DFT results

We ran GGA-PBEsol on LiPtAgGa in F-43m and found that its lowest optical phonon at the zone centre (negative if imaginary) is 134.3 cm⁻¹.